Relaxed structures from a DFT study of the reaction Si-O + HF → Si-F + H-O of one molecule with one Si-O bond in amorphous La2Si2O7

They can include metastable forms, forms that only their symmetry keeps from distorting, and reference structures, such as a clean host or a free molecule. Many lattices were held, and may come from another functional. Learned potentials proposed many of the starting structures, and made any amorphous part.

A cell of the film with the gas or its products, at a minimum along the reaction's path (1 F, 1 H, 20 La, 70 O and 20 Si atoms), relaxed in r2SCAN+rVV10:
112
Lattice="11.6534 -0.298 -0.0912 -0.302 11.5676 0.1782 -0.0929 0.1776 11.7196" pbc="T T T"
O 10.424 2.451 -0.006
Si 3.016 10.837 0.147
O 1.339 2.343 0.332
O 4.831 3.35 0.347
La 6.405 5.496 0.289
Si 0.161 3.391 0.548
La 8.163 1.958 0.725
La 9.154 8.637 0.775
O 10.616 6.07 1.236
O 9.87 10.994 1.207
O 5.415 8.023 1.365
F 2.216 4.873 1.458
La 3.076 7.304 1.546
O 3.664 11.089 1.595
O 6.059 1.346 1.783
Si 5.4 2.81 1.75
O 6.699 3.79 2.026
H 1.445 4.554 1.998
O 0.154 3.898 2.15
O 7.449 6.598 2.234
O 7.577 9.2 2.425
O 4.367 5.654 2.527
Si 10.041 -0.022 2.557
Si 6.513 7.943 2.562
O 11.077 1.263 2.701
O 8.53 0.502 2.797
O 9.235 3.163 2.768
Si 10.935 6.496 2.791
O 10.291 7.998 2.873
O 4.391 2.974 3.025
Si 10.75 2.82 3.111
O 2.756 9.103 3.087
Si 3.125 10.691 3.066
O 0.871 6.929 3.259
O 1.667 11.425 3.264
Si 4.206 4.53 3.664
La 7.873 4.817 3.777
O 10.301 5.464 3.844
O 10.242 10.495 3.838
La 6.504 0.671 4.1
La 0.558 9.465 4.105
O 6.149 7.943 4.152
O 4.101 11.189 4.232
La 1.874 1.727 4.442
O 2.733 4.26 4.357
O 11.373 2.928 4.604
La 8.596 8.945 4.644
O 5.342 4.79 4.794
La 0.854 5.293 5.221
O 7.181 2.441 5.606
O 8.209 6.698 5.599
O 10.646 8.467 5.73
O 8.081 11.076 5.721
O 3.506 1.697 5.888
O 1.017 10.961 5.963
O 8.773 4.292 6.163
La 5.754 6.999 6.323
O 1.253 7.616 6.443
O 5.689 11.048 6.398
O 3.398 6.13 6.479
O 10.708 6.039 6.633
La 9.605 1.382 6.69
Si 9.062 5.827 6.659
O 3.681 8.705 6.727
O 0.627 1.54 6.838
Si 7.416 3.489 6.84
Si 11.344 7.56 6.827
La 4.064 3.707 6.901
La 3.476 11.085 6.939
Si 7.105 10.58 6.953
O 1.588 3.928 7.105
Si 2.769 7.462 7.123
O 6.299 4.573 7.201
O 7.33 8.996 7.215
Si 0.316 11.443 7.37
O 10.414 10.991 7.675
Si 0.699 2.844 7.9
O 7.907 -0.05 8.035
O 10.808 3.002 7.977
O 8.108 2.749 8.084
O 8.63 6.088 8.176
O 11.231 8.081 8.303
O 1.364 10.97 8.514
O 4.48 1.921 8.686
O 5.187 7.14 8.771
O 2.58 7.28 8.775
O 4.708 10.784 9.082
O 3.692 4.839 9.159
La 8.964 8.307 9.173
O 1.213 2.275 9.308
Si 3.894 6.407 9.45
Si 5.013 0.688 9.566
La 9.408 4.178 9.645
Si 7.871 0.104 9.678
La 1.028 9.158 10.111
O 6.518 0.897 10.212
O 9.087 1.002 10.182
O 10.281 6.499 10.398
O 7.559 10.158 10.433
La 3.034 3.06 10.58
La 5.493 8.872 10.561
O 10.489 9.516 10.669
La 11.333 0.4 10.812
O 3.932 0.664 10.823
O 4.073 6.706 11.042
O 7.506 7.582 11.011
O 7.815 4.102 11.19
O 0.196 4.923 11.342
O 3.292 9.511 11.355
Si 11.352 6.179 11.539
O 1.328 11.089 11.685
O 0.984 7.441 11.76

A cell of the film after the reaction (1 F, 1 H, 20 La, 70 O and 20 Si atoms), relaxed in r2SCAN+rVV10:
112
Lattice="11.6534 -0.298 -0.0912 -0.302 11.5676 0.1782 -0.0929 0.1776 11.7196" pbc="T T T"
O 10.625 2.528 0.217
Si 3.03 10.846 0.164
O 1.397 2.273 0.281
O 4.999 3.294 0.278
La 6.405 5.498 0.315
Si 0.453 3.563 0.536
La 8.306 2.02 0.757
F 2.02 4.551 0.762
La 9.137 8.71 0.751
O 9.846 11.053 1.244
O 10.618 5.97 1.278
O 5.375 7.971 1.391
La 3.009 7.223 1.476
O 3.696 11.09 1.608
Si 5.469 2.753 1.718
O 6.175 1.313 1.769
O 6.709 3.78 2.09
O 0.32 3.894 2.277
O 4.214 5.475 2.326
O 7.426 6.584 2.27
O 7.543 9.201 2.438
Si 10.066 -0.011 2.609
Si 6.488 7.936 2.572
O 9.313 3.229 2.738
H 1.217 4.093 2.707
O 11.137 1.251 2.775
Si 10.928 6.493 2.796
O 10.3 8.002 2.833
O 8.589 0.56 2.902
O 4.349 2.848 2.912
O 2.761 9.047 3.026
Si 3.169 10.627 3.067
Si 10.772 2.795 3.159
O 0.867 6.915 3.263
O 1.718 11.372 3.3
Si 4.027 4.396 3.503
La 7.892 4.815 3.797
O 10.296 5.502 3.894
O 10.271 10.474 3.852
O 2.439 4.164 3.956
La 6.505 0.677 4.099
La 0.583 9.424 4.098
O 6.119 7.92 4.161
O 4.167 11.061 4.243
La 1.814 1.646 4.487
La 8.587 8.961 4.65
O 11.334 2.93 4.663
O 5.024 4.691 4.74
La 0.834 5.319 5.265
O 7.245 2.497 5.535
O 8.197 6.725 5.618
O 10.627 8.483 5.729
O 8.081 11.084 5.741
O 3.529 1.694 5.844
O 1.025 10.951 5.959
O 8.823 4.327 6.171
La 5.717 7.023 6.315
O 3.31 6.116 6.439
O 1.233 7.673 6.442
O 5.712 11.174 6.475
La 9.632 1.388 6.69
Si 9.06 5.865 6.679
O 10.709 6.073 6.663
O 3.689 8.689 6.706
Si 7.455 3.516 6.797
Si 11.329 7.601 6.843
O 0.629 1.52 6.856
La 4.087 3.684 6.91
La 3.494 11.079 6.946
O 1.606 3.891 7.032
Si 7.114 10.624 6.992
O 6.322 4.616 7.06
Si 2.746 7.468 7.111
O 7.285 9.029 7.229
Si 0.318 11.419 7.369
O 10.411 10.959 7.631
Si 0.73 2.842 7.897
O 10.84 3.001 7.992
O 7.987 -0.051 8.085
O 8.098 2.772 8.06
O 8.63 6.117 8.197
O 11.213 8.112 8.321
O 1.377 10.962 8.505
O 4.496 1.911 8.666
O 5.18 7.162 8.733
O 2.571 7.287 8.761
O 3.718 4.855 9.123
O 4.722 10.78 9.093
La 8.945 8.381 9.176
O 1.294 2.32 9.295
Si 3.897 6.425 9.422
Si 5.03 0.691 9.567
Si 7.91 0.16 9.728
La 9.435 4.226 9.654
La 0.989 9.217 10.144
O 6.532 0.933 10.195
O 9.104 1.099 10.244
O 10.149 6.663 10.478
O 7.588 10.221 10.508
La 3.106 3.1 10.616
La 5.486 8.891 10.581
O 10.478 9.59 10.682
O 3.953 0.663 10.827
La 11.389 0.537 10.921
O 4.084 6.72 11.013
O 7.449 7.635 11.027
O 7.889 4.152 11.23
O -0.013 4.979 11.174
O 3.275 9.512 11.366
Si 11.261 6.223 11.534
O 1.34 11.113 11.72
O 0.908 7.464 11.766

A cell of the film after the gas was taken out (20 La, 70 O and 20 Si atoms), relaxed in r2SCAN+rVV10:
110
Lattice="11.6534 -0.298 -0.0912 -0.302 11.5676 0.1782 -0.0929 0.1776 11.7196" pbc="T T T"
O 10.635 2.701 0.027
O 0.957 4.812 0.095
O 1.08 7.4 0.106
La 6.456 5.515 0.205
O 4.814 3.397 0.332
O 1.452 2.262 0.515
La 8.258 2.022 0.763
Si 0.394 3.435 0.806
La 9.163 8.689 0.76
O 10.678 5.987 1.197
O 9.853 11.072 1.191
O 5.411 7.969 1.344
La 3.051 7.344 1.511
O 3.653 11.078 1.595
O 6.122 1.398 1.718
Si 5.412 2.84 1.716
O 6.667 3.87 1.999
O 7.449 6.596 2.197
O 0.243 3.825 2.41
O 3.845 5.457 2.432
O 7.557 9.211 2.407
Si 6.521 7.939 2.531
Si 10.009 -0.041 2.572
O 8.503 0.478 2.819
O 11.039 1.227 2.792
O 9.212 3.147 2.781
Si 10.927 6.452 2.755
O 10.277 7.951 2.824
O 4.411 2.912 3.016
O 2.757 9.079 3.091
Si 3.112 10.668 3.064
Si 10.71 2.788 3.204
O 0.85 6.912 3.277
O 1.647 11.381 3.259
Si 4.083 4.444 3.649
La 7.84 4.825 3.778
O 10.275 5.438 3.82
O 10.213 10.42 3.791
La 6.465 0.693 4.067
O 6.135 7.926 4.114
La 0.543 9.408 4.099
O 4.096 11.155 4.229
La 1.825 1.67 4.448
O 2.726 4.077 4.509
O 5.289 4.895 4.634
La 8.563 8.948 4.648
O 11.194 2.852 4.757
La 0.804 5.235 5.161
O 7.161 2.515 5.478
O 8.182 6.712 5.61
O 10.617 8.443 5.726
O 8.058 11.102 5.701
O 3.478 1.645 5.889
O 0.99 10.954 5.938
O 8.753 4.312 6.173
La 5.707 6.986 6.272
O 1.228 7.589 6.421
O 3.38 6.112 6.46
O 5.691 11.184 6.45
La 9.629 1.413 6.584
O 10.689 6.012 6.612
Si 9.038 5.843 6.673
O 3.657 8.685 6.678
Si 7.382 3.489 6.775
Si 11.323 7.528 6.818
O 0.652 1.526 6.882
La 4.001 3.682 6.886
La 3.467 11.066 6.937
Si 7.101 10.649 6.963
O 6.251 4.574 7.104
Si 2.745 7.446 7.094
O 1.55 3.94 7.161
O 7.285 9.052 7.201
Si 0.299 11.423 7.354
O 10.389 10.967 7.607
Si 0.677 2.833 7.935
O 8.045 2.7 7.997
O 10.772 2.947 7.979
O 7.982 -0.043 8.059
O 8.633 6.133 8.193
O 11.2 8.057 8.294
O 1.349 10.947 8.492
O 4.424 1.949 8.686
O 5.193 7.171 8.748
O 2.577 7.289 8.75
O 3.712 4.859 9.143
La 8.941 8.429 9.087
O 4.705 10.816 9.094
O 1.159 2.303 9.378
Si 3.901 6.431 9.424
Si 5.004 0.732 9.561
La 9.399 4.13 9.599
Si 7.889 0.187 9.696
La 1.001 9.165 10.09
O 6.517 0.98 10.16
O 9.092 1.101 10.247
O 10.659 6.048 10.309
La 5.495 8.91 10.527
O 7.547 10.244 10.475
La 3.018 3.115 10.597
O 10.449 9.473 10.638
O 3.94 0.704 10.836
La 11.392 0.533 10.892
O 7.61 7.62 10.946
O 4.081 6.739 11.013
O 7.807 4.094 11.178
O 3.309 9.547 11.319
Si -0.073 6.362 11.695
O 1.327 11.104 11.659
Si 2.925 11.04 11.851
